{"compound": "Cu2GaO4Sc", "space_group": "P-3m1", "method": "DFT-r2SCAN", "shear modulus G [GPa]": 53.9, "E [GPa]": 145, "lateral contraction ratio ν": 0.35, "D_calc [g/cm³]": 5.37, "bulk modulus B [GPa]": 150, "elastic anisotropy (universal index)": 2.6}
{"compound": "CoO2S2Sr2Zn", "space_group": "P3m1", "method": "DFT-r2SCAN", "shear modulus G [GPa]": 34.2, "E [GPa]": 88.2, "lateral contraction ratio ν": 0.29, "D_calc [g/cm³]": 4.36, "bulk modulus B [GPa]": 69.9, "elastic anisotropy (universal index)": 0.07}
{"compound": "CoO14S2Te2Y2", "space_group": "P-1", "method": "r2SCAN+U", "shear modulus G [GPa]": 29.4, "E [GPa]": 73.5, "lateral contraction ratio ν": 0.25, "D_calc [g/cm³]": 4.52, "bulk modulus B [GPa]": 42.9, "elastic anisotropy (universal index)": 1.8}
{"compound": "Ga2InSn4", "space_group": "Cmmm", "method": "DFT-r2SCAN", "shear modulus G [GPa]": 10.9, "E [GPa]": 30.4, "lateral contraction ratio ν": 0.39, "D_calc [g/cm³]": 6.81, "bulk modulus B [GPa]": 46.6, "elastic anisotropy (universal index)": 1.8}
{"compound": "CoNi6Rh", "space_group": "P4/mmm", "method": "DFT-r2SCAN", "shear modulus G [GPa]": 102, "E [GPa]": 265, "lateral contraction ratio ν": 0.30, "D_calc [g/cm³]": 9.63, "bulk modulus B [GPa]": 219, "elastic anisotropy (universal index)": 0.83}
{"compound": "Ba3Sn5", "space_group": "Cmcm", "method": "DFT-r2SCAN", "shear modulus G [GPa]": 19.7, "E [GPa]": 49.1, "lateral contraction ratio ν": 0.25, "D_calc [g/cm³]": 5.86, "bulk modulus B [GPa]": 32.2, "elastic anisotropy (universal index)": 0.10}
{"compound": "Ba2GaPt", "space_group": "P21/m", "method": "DFT-r2SCAN", "shear modulus G [GPa]": 5.0, "E [GPa]": 14.3, "lateral contraction ratio ν": 0.43, "D_calc [g/cm³]": 6.87, "bulk modulus B [GPa]": 32.2, "elastic anisotropy (universal index)": 11}
{"compound": "BaCaPd4", "space_group": "F-43m", "method": "DFT-r2SCAN", "shear modulus G [GPa]": 29.2, "E [GPa]": 79.0, "lateral contraction ratio ν": 0.35, "D_calc [g/cm³]": 8.26, "bulk modulus B [GPa]": 89.8, "elastic anisotropy (universal index)": 0.40}
{"compound": "LiNiH3", "space_group": "Pm-3m", "method": "DFT-r2SCAN", "shear modulus G [GPa]": 64.7, "E [GPa]": 159, "lateral contraction ratio ν": 0.23, "D_calc [g/cm³]": 3.43, "bulk modulus B [GPa]": 97.6, "elastic anisotropy (universal index)": 0.31}
{"compound": "C4H4CdCl2N6", "space_group": "C2/c", "method": "r2SCAN+rVV10", "shear modulus G [GPa]": 7.5, "E [GPa]": 19.9, "lateral contraction ratio ν": 0.32, "D_calc [g/cm³]": 2.41, "bulk modulus B [GPa]": 15.8, "elastic anisotropy (universal index)": 1.8}
{"compound": "B4NbTa2W", "space_group": "Amm2", "method": "DFT-r2SCAN", "shear modulus G [GPa]": 222, "E [GPa]": 536, "lateral contraction ratio ν": 0.21, "D_calc [g/cm³]": 12.8, "bulk modulus B [GPa]": 308, "elastic anisotropy (universal index)": 0.11}
{"compound": "C15Dy12Mn5", "space_group": "P-62m", "method": "DFT-r2SCAN", "shear modulus G [GPa]": 75.3, "E [GPa]": 186, "lateral contraction ratio ν": 0.24, "D_calc [g/cm³]": 8.35, "bulk modulus B [GPa]": 118, "elastic anisotropy (universal index)": 0.68}